According to r2SCAN, SrMg2As2(10-11) surface [No. 164] has an ionization energy of 3.9 eV.
At the r²SCAN+rVV10 level, Ga2SeS [No. 160] shows a volume of 23 Å³/atom.
At the r2SCAN level, VNiB [No. 63] shows a density of 7.04 g/cm³, an energy above competing phases of 43 meV/atom, a cohesive energy of 5.75 eV/atom and a states at Fermi level of 0.61 per eV per atom.
At the r2SCAN level, V2Fe3Ge [No. 194] shows a bulk modulus of 121 GPa.
According to r2SCAN, Zr6Si2O15 [No. 8] has a formation energy of -3.4 eV/atom.
At the r²SCAN+rVV10 level, Hf4CN3 [R-3m] shows a formation energy of -1.8 eV/atom.
According to r2SCAN, NbGe(210) surface [No. 62] has a surface energy of 0.7 J/m2.
According to r2SCAN, lithium oxalate [No. 14] has a volume of 10 Å³/atom.